First-principles data

## coincidence interface of Cu(111) with O-terminated α-quartz SiO2(0001), surface cell ratio 4:1, misorientation 0°, ε1 = 2.8% and ε2 = 2.8% in SiO₂
r2SCAN results
remark: an idealized interface; the clean interface may be only metastable
shortest Cu-O distance across the interface: 1.81 Å
shortest Cu-Si distance across the interface: 2.73 Å